First-principles data

LDA gives As_P in Ag₂PO₄ [Fddd] (1 in 6) (remark: doubtful: it includes the strain energy of another functional's geometry) a substitution energy of 4.25 eV. r²SCAN gives In substituting for Zn (8-fold site) in Au5AgZn4 [P4/mmm] (1 in 16) a substitution energy of 0.39 eV.